First-principles data

compound	symmetry	case	theory	remark	result
AbC AcB-stacked antiparallel heterobilayer of CdI₂-type ZnCl₂ (top) and PtS₂ (bottom)	-	sites lettered from the bottom, anions in capitals, strained to a common lattice	DFT-LDA	not checked against measurements	VBM relative to the vacuum level above -6.222 eV; CB edge position vs. top vacuum level -4.480 eV
bixbyite In₂O₃	-	Mg replacing In neighboring Mg replacing In, charge -1, spin 1/2, on the In site with 6 O at a mean 2.18 Å and the In site with 6 O at a mean 2.19 Å, about C1 symmetry, nucleus: Mg with 6 O at 2.12 to 2.26 Å, part of the defect, 2.26 Å from the atom with the most spin	r²SCAN on HSE06 geometries	this charge is never the stable one; the isotropic part lacks core polarization	isotropic part of the ²⁵Mg hyperfine tensor 1.65 MHz; b(²⁵Mg) = (A∥ − a)/2 -0.17 MHz
pristine Mo(110)	-	C atom (bonded to H, 2 C and Co, and to Mo of the surface; one of 2 alike) of intact adsorbed CoCp2, coverage 0.89 per nm²	PBEsol ΔSCF on r²SCAN+rVV10 geometries	its lab check passed, but had no case like this; partly dissociated, with a bond stretched by over 18%	EB(C 1s) (EF = 0, calibrated to one experimental line) 284.41 eV
hydroxylated m-HfO₂(001) surface at a bridging OH coverage of 7.6 nm⁻²	-	band of the antisymmetric Hf-O stretch of O bonded to three Hf (mixed with the symmetric Hf-O stretch of OH bonded to two Hf; the 3rd highest in wavenumber of 3 such; one mode per cell) at the reacting site after the step O-H* + HfCl4 → O-HfCl3* + HCl, 1.1 nm² cell	r²SCAN+rVV10	the product may have lower forms	⟨d⟩ of the stretching bonds 2.089 angstrom; axial component of the bond's Cartesian interatomic force constant 6.3 eV/Å²
gas-phase ion-pair formation e⁻ + Co(EtCp)(OH) → Co(OH)⁺ + EtCp⁻ + e⁻	-	-	B2GP-PLYP-D3(BJ)//ωB97X-D3(BJ)	not checked against measurements	thermochemical reaction threshold ΔE(0 K) 9.75 eV
Mo–Cl bond cleavage in MoCl* on Si-terminated Mo₃Si(110) precovered to 5.9 O per nm²	-	1.35 nm² cell	harmonic transition-state theory on rev-vdW-DF2	this method missed its lab check on clean surfaces' barriers; the layer rearranges into a higher form than its reference, and a lower one may exist; the barrier may be too high, as the path starts above the reactants' lowest state	log10 of the reverse rate constant in s⁻¹ at 300 °C, per site at unit coverages 8.9
the reaction Al(acac)(CH3)2* → Al(CH3)2* + acac* on Ru(10-11)	-	acac: acetylacetonate	RPBE//rev-vdW-DF2	this method puts whole depositions too far uphill	surface reaction energy ΔE, each adsorbate in its own cell 0.46 eV
rutile TiO₂	P4₂/mnm	Ta replacing Ti, charge 0, spin 1/2, about C2v symmetry, nucleus: Ti with 6 O at 2.00 to 2.03 Å, with the most spin	DD-PBE0 on HSE06 geometries	not checked against measurements; the defect's images may have set the spin's place	⁴⁷Ti quadrupolar coupling constant 24.7 MHz
cubic GaP	-	N replacing P neighboring a Ga vacancy, charge -1, spin 1, about C3v symmetry, nucleus: P with 4 Ga at 2.36 to 2.39 Å, 3.93 Å from the atom with the most spin, mean of 6 alike	DD-PBE0 on HSE06 geometries	the isotropic part lacks core polarization	isotropic component of the phosphorus-31 hyperfine tensor 13.2 MHz; axial hyperfine parameter b of phosphorus-31 (with A∥ = a + 2b) 8.16 MHz
a-In-Zn-O (cation ratio In:Zn = 1:5)	-	In atom (bonded to 6 O; 3.25 Å from the defect) at interstitial H (charge -1; as H on metal; nearest metals Zn at 1.7 Å, Zn at 1.7 Å, Zn at 2.6 Å, In at 2.6 Å and In at 3.3 Å)	HSE06 on r²SCAN geometries	such values missed their lab check, which had only other elements; a learned potential made the glass; usually not the lowest form at this charge	¹¹⁵In quadrupolar coupling constant C_Q 139 MHz
adsorbed I atom on the Si-terminated CoSi₂(111) surface precovered with 5.4 Co atoms/nm²	-	1.12 nm² cell	rev-vdW-DF2	this method missed its lab check on clean surfaces	adsorbate binding energy (negative = attractive) -3.15 eV; ΔE_ads relative to the clean surface (positive = weaker adsorption) -0.63 eV
a-Ga-Zn-O (cation ratio Ga:Zn = 5:1)	-	Ga atom (bonded to 4 O; 2.50 Å from the defect) at an O vacancy holding two H (charge 0; as two H on metals; the missing O was bonded to 3 Ga; nearest metals Ga at 1.7 Å, Ga at 1.9 Å, Ga at 2.0 Å, Ga at 3.2 Å and Zn at 3.2 Å)	r2SCAN meta-GGA	such values missed their lab check; a learned potential made the glass; includes a lasting rearrangement of the glass	C_Q(⁷¹Ga) 16.4 MHz; η (EFG) 0.86
beta-Ga2O3	C2/m	C on O's site, threefold (two tetrahedral Ga neighbors) O site, charge -1, 1 unpaired electron, no free-carrier scattering, 1e20 defects/cm³, 300 K, relaxation-time approximation	HSE06 (partly with r²SCAN force constants) + T-matrix and Boltzmann transport	the same calculation in r2SCAN missed its lab check on dopants that give free carriers; the defect's scattering is probably a little low; leaves out scattering by the defect's spin or reorientation	50% accumulation frequency of the lattice thermal conductivity 2.2 THz; phonon MFP at 50% thermal conductivity accumulation 75 nm
gaseous Ti(NMe2)3(O2CH)⁻	-	doublet, anion of: tris(dimethylamido)(formato)titanium	ωB97X-D3(BJ)	-	θ_max(N–Ti–O) 157 °; angle O-Ti-O 57 °
a-Ga-Zn-O (cation ratio Ga:Zn = 1:2)	-	O atom (neighbours Ga at 1.92 Å (which has 4 O), Zn at 1.99 Å (4 O), Zn at 2.00 Å (4 O), Zn at 2.01 Å (4 O)), defect-free, quenched sample 7, 1 eV broadening, energy scale calibrated to ZnO's measured peak	LAK with a full core hole on r²SCAN geometries	such values missed their lab check; a learned potential made the glass	oxygen K-edge photoabsorption onset (defined by σ reaching 0.25 Mb) 532.40 eV; centroid energy of the O K-edge absorption spectrum between 528 and 548 eV 538.80 eV; O K-edge XAS peak position (1st of 4 peaks) 534.4 eV; position of the 2nd of 4 oxygen K-edge absorption peaks 537.1 eV; O K-edge XANES peak position (peak 3 of 4) 540.7 eV; O K-edge XAS peak position (4th of 4 peaks) 546.3 eV
a-InGaZnO (In:Ga:Zn = 3:1:2)	-	In atom (bonded to 5 O and 1 H; to 5 O without the defect; 1.91 Å from the defect) at interstitial H (charge -1; as H on metal; nearest metals Zn at 1.7 Å, In at 1.9 Å, In at 2.2 Å, In at 2.8 Å and In at 3.2 Å)	r2SCAN meta-GGA	not checked against measurements; a learned potential made the glass; usually not the lowest form at this charge; without the cell's charged background, about 0.2 eV higher per unit of positive charge; with the core hole its sign may differ	In 1s BE shift (initial state only) vs. mean In BE of the defect-free film 0.32 eV; In 1s binding energy shift without final-state effects, relative to the same atom in the absence of the defect 0.00 eV
the reaction (Cp)* → cyclo[CCHCHCHCH]* + H* on Mo/N-terminated β-Mo2N(001)	-	-	r²SCAN+rVV10//rev-vdW-DF2	not checked against measurements	surface reaction energy ΔE, each adsorbate in its own cell -0.19 eV
the aqueous cleavage of the Si-Si bond of SiF3-SiH3 (a cluster model of silicon) by OH⁻ with N(CH3)4⁺	-	3 further explicit waters, etchant at 1 mol/L, its parts already together, associative path	ωB97M-V/C-PCM//B3LYP-D4	this method missed its lab check	maximum Gibbs energy rise from the reactants or any minimum to a later transition state at 25 °C 76.7 kJ mol⁻¹; base-10 logarithm of the per-bond Eyring rate in s⁻¹ at 25 °C and a pre-associated etchant concentration of 1 mol L⁻¹ -0.6
α-quartz GeO₂	P3₁21	interstitial Au atom, in the growth that favours it most, with chemical potentials relative to the elements of 0 eV for Au	r²SCAN with HSE06 band edges	a lower state may be missing; the defect may not keep this charge in a larger cell; an unsure finite-size correction; not checked against measurements	formation energy at the VBM for charge state +4 -2.50 eV
Al(N(CH3)2)3Cl adsorbed on Al/Cu-terminated η2-CuAl(001) (axes b < c < a)	-	-	rev-vdW-DF2	-	Bader net charge Q_ads -1.10 e; Δφ on adsorption at 1.48 nm² per adsorbate -0.47 eV; maximum harmonic vibrational wavenumber of the adsorbate 3062 cm-1
short-circuited CoSi₂(001)/Hf₀.₅Zr₀.₅O₂(001)/CoSi₂(001) capacitor with a ferroelectric Pca2_1 film and Si-terminated electrodes	-	8 cation planes thick, ordered alloy, fluorite-type CoSi2 strained to fit the film, abrupt single-domain model, polarization counted from cubic fluorite, with 1/2 N added for each outermost cation at its top interface, at the bottom electrode	PBEsol on r²SCAN+rVV10 geometries	the same calculation in r2SCAN+rVV10 missed its lab check; the electrode is strained by up to 5.1%; includes any change in the interface's bonding	switching-induced shift of the electron injection barrier (P away from minus toward the electrode) -0.08 eV
polar orthorhombic (Pca21) ZrO2 with Sr on 3.12% of the cation sites and Mo on 3.12% of the cation sites	-	stress-free, one quasi-random Zr30SrMoO64 cell, uniform polarization reversal with the polar and spacer layers swapping roles	r2SCAN meta-GGA	not checked against measurements	switching barrier Eb 23.5 meV per formula unit; reaction energy of polarization switching, E_final − E_initial, without dopant rearrangement 0.1 meV per formula unit; spontaneous polarization Ps (half the switched charge along c) 47.0 μC cm⁻²
RuAl (CsCl structure) Σ3 (111)[11̄0] STGB containing Ta substituted for Al	-	6.49 solute atoms per nm²	LAK + Landauer transport	the same calculation in r2SCAN missed its lab check on pure metals' clean boundaries; the solute hardly binds there; the solute's site lies off the boundary plane; may not be converged	added area-specific resistance vs. the undoped boundary 0.71 fΩ m²; AR 2.24 fΩ m²; R̄ 75.7 %; ballistic Landauer conductance per unit area 0.3383 ×10¹⁵ S/m²
wurtzite AlN	P6₃mc	Hf replacing Al neighboring O replacing N, charge +1, spin 1/2, about C1 symmetry, nucleus: O with 3 Al at 1.86 to 2.02 Å and 1 Hf at 2.13 Å, part of the defect, 2.13 Å from the atom with the most spin	r²SCAN on HSE06 geometries	-	electric quadrupole interaction constant eQV_zz/h of O-17 -1.46 MHz; atomic spin population (Voronoi partitioning) 0.093 electrons